Simulation summary

crystal	case	functional	remark	result
hydroxylated α-Al$_2$O$_3$(0001) slab bearing 15.3 bridging OH per square nanometer of surface	band of the bend of CH bonded to two C and Hf (mixed with the C-C stretch of CH bonded to two C; C-C stretch of CH3 bonded to C; the 3rd highest in wavenumber of 8 such; one mode per cell) at the reacting site after the step O-H* + Hf(MeCp)2Me(OMe) → O-Hf(MeCp)2(OMe)* + CH4, 1.4 nm² supercell	r2SCAN+rVV10	not checked against measurements; the product may have lower forms	infrared intensity (per cell, field normal to the surface) 1.1 km/mol
β-Si$_3$N$_4$(0001) with surface densities of 6.0 nm⁻² for NH$_2$ and 6.0 nm⁻² for NH	band of the N-H stretch of hydrogen-bonded NH2 bonded to Si (one mode per cell) at the reacting site before the step N-HfCl(NH2)2* + NH3 → N-Hf(NH2)3* + HCl (earlier: HfCl4 binds at N-H and loses Cl as HCl, then NH3 replaces the grafted group's Cl with NH2, releasing HCl (twice)), 1.5 nm² supercell	rev-vdW-DF2	not checked against measurements	infrared intensity (per cell, field normal to the surface) 27 km/mol
hydroxylated monoclinic HfO2(-111), with 2.3 terminal OH and 2.3 bridging OH per nm²	band of the bend of OH bonded to two Hf (mixed with the bend of SiH bonded to Hf and two O; the 2nd highest in wavenumber of 4 such; one mode per cell) at the reacting site after the step O-H* + SiH3(NSi2H6) → O-SiH3* + disilazane, 1.3 nm² cell	PBEsol	not checked against measurements; the product may have lower forms	infrared intensity (per cell, field normal to the surface) 2.0 km/mol
hydroxylated (101) face of α-cristobalite SiO$_2$ with 4.9 OH nm⁻² present as single silanols	band of the O-H stretch of OH bonded to Zn (one mode per cell) at the reacting site before the step Zn-O-H* + HfCl4 → Zn-O-HfCl3* + HCl (earlier: ZnMe2 binds at O-H and loses Me as CH4, then H2O replaces the grafted group's Me with OH, releasing CH4), 1.6 nm² supercell	r2SCAN+rVV10	not checked against measurements	infrared intensity (per cell, field normal to the surface) 4.1 km/mol
bare wurtzite ZnO(10$\bar{1}$0)	band of the Zn-O stretch of O bonded to Hf and three Zn (mixed with the motion of the slab's own bonds; one mode per cell) at the reacting site after the step HfCl4 → HfCl3* + Cl*, 1.3 nm² supercell	r2SCAN+rVV10	not checked against measurements; the product may have lower forms; less sure, as it couples to atoms that were held	infrared intensity (per cell, field normal to the surface) 0.2 km/mol
adsorbate-free InAs(110)	band of the symmetric N-C stretch of CH3 bonded to N (one mode per cell) at the reacting site after the step SiMe3(NMe2) → SiMe3* + NMe2*, 1.6 nm² supercell	rev-vdW-DF2	not checked against measurements; the product may have lower forms	infrared intensity (per cell, field normal to the surface) 13 km/mol
H-covered Si(001)-2×1	band of the bend of SiH bonded to two Si and Sn (the lower in wavenumber of 2 such; one mode per cell) at the reacting site before the step H* + H* → H2(g) (at neighbouring atoms of two dimers in one row (Si-H and Sn-H)), 2.4 nm² cell	PBEsol	not checked against measurements	infrared intensity (per cell, field normal to the surface) 0.1 km/mol
hydroxylated (001)-oriented monoclinic ZrO$_2$ surface with 7.5 × 10¹⁴ bridging OH/cm²	band of the bend of OH bonded to two Zr (the highest in wavenumber of 3 such; 3 modes per cell) at the reacting site before the step O-H* + MoO2Cl2 → O-MoO2Cl* + HCl, 1.1 nm² supercell	rev-vdW-DF2	not checked against measurements	infrared intensity (per cell, field normal to the surface) 5.4 km/mol
bare Cu(100)	band of the C-H stretch of CH3 bonded to N (2 modes per cell) at the reacting site after the step SiMe3(NMe2) → SiMe3* + NMe2*, 1.0 nm² cell	r2SCAN+rVV10	not checked against measurements; the product may have lower forms	infrared intensity (per cell, field normal to the surface) 48 km/mol
otherwise H-covered Ge(001)-2×1	band of the antisymmetric deformation of GeH3 bonded to Ge (4 modes per cell) at the reacting site after the step Ge2H6(g) → GeH3* + GeH3* (at the two atoms of one dimer (bare Ge and bare Ge)), 2.6 nm² cell	PBEsol	not checked against measurements; the product may have lower forms; rough, from few k-points	infrared intensity (per cell, summed over both in-plane directions) 270 km/mol
amorphous InGaZnO$_4$ surface model (OH coverage = 6.9 nm⁻²)	band of the Ga-O stretch of OH bonded to Ga (mixed with the rock of CH3 bonded to Ga; the higher in wavenumber of 2 such; one mode per cell) at the reacting site before the step O-GaMe2* + H2O → O-GaMe(OH)* + CH4 (earlier: GaMe3 binds at O-H and loses Me as CH4), 1.2 nm² supercell	PBEsol	not checked against measurements; one small patch, and a learned potential made the glass; noisy force constants; rough, from few k-points	infrared intensity (per cell, summed over both in-plane directions) 99 km/mol
clean Ru(0001)	band of the wag of H bonded to Ru and Si (mixed with the symmetric Ru-Si stretch of SiH bonded to three Ru; the lower in wavenumber of 2 such; one mode per cell) at the reacting site before the step Cl* + SiH3* → SiH3Cl (earlier: SiH3Cl dissociates at its bond to Cl), 1.0 nm² supercell	r2SCAN+rVV10	not checked against measurements	infrared intensity (per cell, field normal to the surface) 1.0 km/mol